crystal & method & remark & harmonic specific heat at 500 K [J/(g K)] & harmonic specific heat at 600 K [J/(g K)] \\
\hline
amorphous silicon-boron-nitrogen (48 at.% Si, 27 at.% B and 25 at.% N, 2.576 g/cm3) & r2SCAN+rVV10 & a learned potential made the glass & 1.01 & 1.07 \\